{"formula": "gas-phase dissociative electron attachment e⁻ + AsHPh → AsH⁻ + Ph", "xc": "PBE0-D3(BJ)//ωB97X-D3(BJ)", "remark": "not checked against measurements", "thermochemical threshold at 0 K [eV]": 2.06}
{"formula": "gas-phase dissociative ionization e⁻ + SiH3(OtBu) → SiH3 + OtBu⁺ (rearranged) + 2 e⁻", "xc": "r²SCAN-D4//ωB97X-D3(BJ)", "remark": "not checked against measurements", "thermochemical threshold at 0 K [eV]": 10.33}
{"formula": "dissociative ionization of gaseous GeHI₃ into GeI₃ + H⁺ + 2 e⁻ by electron impact", "xc": "r²SCAN-D4//ωB97X-D3(BJ)", "remark": "not checked against measurements", "thermochemical threshold at 0 K [eV]": 16.39}
{"formula": "TaO₂⁻ formation by electron attachment to gas-phase TaO₂F with loss of a neutral fluorine atom", "xc": "B2GP-PLYP-D3(BJ)//ωB97X-D3(BJ)", "remark": "not checked against measurements", "thermochemical threshold at 0 K [eV]": 3.77}